{"compound": "CdSnAs2 (100) [I-42d]/CdS (100) [F-43m] interface, lattice match 2", "method": "HSE06", "remark": "not checked against measurements", "valence band step from the substrate to the film [eV]": 1.13, "conduction band step from the substrate to the film [eV]": -0.79}
{"compound": "ScAl3N4 (010) [Cm] [wurtzite (11-20)]/TlSe (110) [I4/mcm] interface", "method": "r2SCAN+rVV10 with HSE06 band edges", "valence band step from the substrate to the film [eV]": -1.61, "conduction band step from the substrate to the film [eV]": 2.91}